{"formula": "orthorhombic NbW₂", "sg": "Fmmm, #69", "xc": "GGA-PBEsol", "mass per unit volume [g/cc]": 15.75, "⟨dNN⟩ [angstrom]": 2.725, "a-axis lattice constant [angstrom]": 3.178, "b [angstrom]": 4.507, "lattice constant c [angstrom]": 13.56, "average distance between Nb and its 8 nearest neighbours [angstrom]": 2.774}
{"formula": "tetragonal CoNiAg₂Cu₄", "sg": "P4/mmm, #123", "case": "superlattice period 1 + 1", "xc": "GGA-PBEsol", "remark": "not the ground state", "mass per unit volume [g/cc]": 9.784, "⟨dNN⟩ [angstrom]": 2.580, "a-axis lattice constant [angstrom]": 3.748, "lattice constant c [angstrom]": 7.098, "average distance between Ni and its 12 nearest neighbours [angstrom]": 2.603, "average distance between Co and its 12 nearest neighbours [angstrom]": 2.605}
{"formula": "Ti2NiCu", "sg": "P4/nmm", "xc": "GGA-PBE", "mass per unit volume [g/cc]": 6.441, "⟨dNN⟩ [angstrom]": 2.561, "a-axis lattice constant [angstrom]": 3.100, "lattice constant c [angstrom]": 11.70, "average distance between Ni and its 14 nearest neighbours [angstrom]": 2.758}
{"formula": "tetragonal Cd₂MgN₂", "sg": "I4/mmm, #139", "xc": "GGA-PBEsol", "mass per unit volume [g/cc]": 6.139, "⟨dNN⟩ [angstrom]": 2.123, "a-axis lattice constant [angstrom]": 3.385, "lattice constant c [angstrom]": 13.09, "average distance between Mg and its 2 nearest neighbours [angstrom]": 1.957}
{"formula": "trigonal Sn₂S₂TeSe", "sg": "P3m1, #156", "case": "superlattice period 1 + 1", "xc": "PBE+D3(BJ)", "mass per unit volume [g/cc]": 5.559, "⟨dNN⟩ [angstrom]": 2.693, "a-axis lattice constant [angstrom]": 3.798, "lattice constant c [angstrom]": 12.15, "average distance between Se and its 3 nearest neighbours [angstrom]": 2.712, "average distance between Te and its 3 nearest neighbours [angstrom]": 2.918}
{"formula": "trigonal HgZnTe₂", "sg": "P3m1, #156", "xc": "GGA-PBEsol", "mass per unit volume [g/cc]": 6.917, "⟨dNN⟩ [angstrom]": 2.687, "a-axis lattice constant [angstrom]": 4.438, "lattice constant c [angstrom]": 7.336, "average distance between Hg and its 4 nearest neighbours [angstrom]": 2.793}
{"formula": "MgZnCd2O4", "sg": "Pmma", "case": "2 + 2 superlattice", "xc": "GGA-PBEsol", "mass per unit volume [g/cc]": 6.774, "⟨dNN⟩ [angstrom]": 2.256, "a-axis lattice constant [angstrom]": 4.530, "b [angstrom]": 4.524, "lattice constant c [angstrom]": 9.056, "average distance between Zn and its 6 nearest neighbours [angstrom]": 2.267}
{"formula": "Sr2TiSnO6", "sg": "P4/mmm", "xc": "GGA-PBEsol", "mass per unit volume [g/cc]": 5.766, "⟨dNN⟩ [angstrom]": 2.124, "a-axis lattice constant [angstrom]": 3.985, "lattice constant c [angstrom]": 7.939, "average distance between Sr and its 12 nearest neighbours [angstrom]": 2.815}
{"formula": "orthorhombic ZrNbCN", "sg": "Pmmm, #47", "case": "superlattice period 3 + 3", "xc": "GGA-PBE", "mass per unit volume [g/cc]": 7.410, "⟨dNN⟩ [angstrom]": 2.254, "a-axis lattice constant [angstrom]": 3.220, "b [angstrom]": 4.541, "lattice constant c [angstrom]": 9.663, "average distance between N and its 6 nearest neighbours [angstrom]": 2.282}
{"formula": "orthorhombic KNaLi₂Te₂", "sg": "Pccm, #49", "case": "superlattice period 2 + 2", "xc": "GGA-PBEsol", "mass per unit volume [g/cc]": 3.414, "⟨dNN⟩ [angstrom]": 2.977, "a-axis lattice constant [angstrom]": 7.475, "b [angstrom]": 13.07, "lattice constant c [angstrom]": 6.596, "average distance between K and its 9 nearest neighbours [angstrom]": 3.466}
{"formula": "monoclinic Sc₂AlGaN₄", "sg": "Cm, #8", "case": "superlattice period 1 + 1", "xc": "GGA-PBEsol", "mass per unit volume [g/cc]": 4.975, "⟨dNN⟩ [angstrom]": 2.106, "a-axis lattice constant [angstrom]": 10.13, "b [angstrom]": 3.056, "lattice constant c [angstrom]": 5.302, "lattice angle β of the conventional cell [deg]": 99.18}
{"formula": "Pb2Sn2S2TeSe", "sg": "Pmm2", "case": "1 + 1 superlattice", "xc": "GGA-PBE", "mass per unit volume [g/cc]": 6.372, "⟨dNN⟩ [angstrom]": 2.897, "a-axis lattice constant [angstrom]": 4.281, "b [angstrom]": 6.163, "lattice constant c [angstrom]": 9.111, "average distance between Te and its 6 nearest neighbours [angstrom]": 3.178}
{"formula": "trigonal Co₂Zn₂O₂TeSe", "sg": "P3m1, #156", "case": "superlattice period 1 + 1", "xc": "GGA-PBEsol", "mass per unit volume [g/cc]": 6.131, "⟨dNN⟩ [angstrom]": 2.083, "a-axis lattice constant [angstrom]": 3.513, "lattice constant c [angstrom]": 12.35, "average distance between Te and its 4 nearest neighbours [angstrom]": 2.584, "average distance between Se and its 4 nearest neighbours [angstrom]": 2.367}
{"formula": "cubic elemental silver", "sg": "Fm3̄m, #225", "experiment": "density = 10.5 g/cm³ (cubic close-packed), a = 4.09 Å (fcc, 300 K, derived from recommended density)", "xc": "GGA-PBEsol", "mass per unit volume [g/cc]": 10.77, "a-axis lattice constant [angstrom]": 4.052, "average distance between Ag and its 12 nearest neighbours [angstrom]": 2.865}
{"formula": "orthorhombic ZnSnSbAs", "sg": "I2₁2₁2₁, #24", "case": "superlattice period 1 + 1", "xc": "r²SCAN", "mass per unit volume [g/cc]": 5.572, "⟨dNN⟩ [angstrom]": 2.570, "a-axis lattice constant [angstrom]": 6.084, "b [angstrom]": 6.093, "lattice constant c [angstrom]": 12.24, "average distance between Sb and its 4 nearest neighbours [angstrom]": 2.712}
{"formula": "YScIn", "sg": "P3m1", "case": "4 + 4 superlattice", "xc": "GGA-PBE", "mass per unit volume [g/cc]": 5.341, "⟨dNN⟩ [angstrom]": 3.065, "a-axis lattice constant [angstrom]": 5.222, "lattice constant c [angstrom]": 13.10, "average distance between Sc and its 11 nearest neighbours [angstrom]": 3.303, "average distance between Y and its 11 nearest neighbours [angstrom]": 3.381}
{"formula": "rhombohedral TaHfVC₂", "sg": "R3m, #160", "xc": "r²SCAN", "mass per unit volume [g/cc]": 11.55, "⟨dNN⟩ [angstrom]": 2.160, "a-axis lattice constant [angstrom]": 3.129, "lattice constant c [angstrom]": 22.10, "average distance between Hf and its 3 nearest neighbours [angstrom]": 2.209}
{"formula": "HfVO4", "sg": "Cmmm", "case": "1 + 1 superlattice", "xc": "GGA-PBEsol", "mass per unit volume [g/cc]": 7.256, "⟨dNN⟩ [angstrom]": 1.958, "a-axis lattice constant [angstrom]": 6.560, "b [angstrom]": 6.617, "lattice constant c [angstrom]": 3.094, "average distance between V and its 6 nearest neighbours [angstrom]": 1.951}
{"formula": "tetragonal Pb₂SeS", "sg": "P4/mmm, #123", "case": "superlattice period 3 + 3", "xc": "GGA-PBE", "mass per unit volume [g/cc]": 7.651, "⟨dNN⟩ [angstrom]": 2.996, "a-axis lattice constant [angstrom]": 4.344, "lattice constant c [angstrom]": 18.13, "average distance between S and its 6 nearest neighbours [angstrom]": 3.036, "average distance between Se and its 6 nearest neighbours [angstrom]": 3.074}
{"formula": "Ga2AlInN2As2", "sg": "P3m1", "case": "2 + 2 superlattice", "xc": "GGA-PBEsol", "mass per unit volume [g/cc]": 5.419, "⟨dNN⟩ [angstrom]": 2.149, "a-axis lattice constant [angstrom]": 3.596, "lattice constant c [angstrom]": 25.12, "average distance from Al to the nearest atom [angstrom]": 1.887, "average distance from In to the nearest atom [angstrom]": 2.157}
{"formula": "monoclinic AlGaAsSb", "sg": "Pm, #6", "case": "superlattice period 1 + 1", "xc": "LDA", "mass per unit volume [g/cc]": 4.818, "⟨dNN⟩ [angstrom]": 2.490, "a-axis lattice constant [angstrom]": 7.176, "b [angstrom]": 4.153, "lattice constant c [angstrom]": 7.192, "lattice angle β of the conventional cell [deg]": 109.3}
{"formula": "tetragonal In₂PSb", "sg": "P4̄m2, #115", "xc": "r²SCAN", "mass per unit volume [g/cc]": 5.252, "⟨dNN⟩ [angstrom]": 2.656, "a-axis lattice constant [angstrom]": 4.401, "lattice constant c [angstrom]": 6.243, "average distance between Sb and its 4 nearest neighbours [angstrom]": 2.790}
{"formula": "monoclinic AlGaNP", "sg": "Pm, #6", "case": "superlattice period 1 + 1", "xc": "GGA-PBE", "mass per unit volume [g/cc]": 3.742, "⟨dNN⟩ [angstrom]": 2.062, "a-axis lattice constant [angstrom]": 6.093, "b [angstrom]": 3.518, "lattice constant c [angstrom]": 6.200, "lattice angle β of the conventional cell [deg]": 108.9}
{"formula": "tetragonal W₆ReMo", "sg": "P4̄m2, #115", "case": "superlattice period 1 + 1", "xc": "GGA-PBE", "mass per unit volume [g/cc]": 17.79, "⟨dNN⟩ [angstrom]": 2.601, "a-axis lattice constant [angstrom]": 5.056, "lattice constant c [angstrom]": 5.057, "average distance between Mo and its 14 nearest neighbours [angstrom]": 2.938, "average distance between Re and its 14 nearest neighbours [angstrom]": 2.938}